crystal  symmetry  functional  formation energy [eV per atom]
BaB2TeO6  R-3  r²SCAN  -2.24
Sc5MgGa3  P63/mcm  r²SCAN  -0.54